Task: estimate the DFT-r2SCAN result for the (110) surface of RbPS3 (Immm) (5.4 Å film).
Answer: surface energy σ 0.09 J/m^2

Task: estimate the DFT-PBEsol result for the (10$\bar{1}$0) facet of CoNiAs (P$\bar{6}$2m) (15.6 Å film).
Answer: surface energy σ 1.66 J/m^2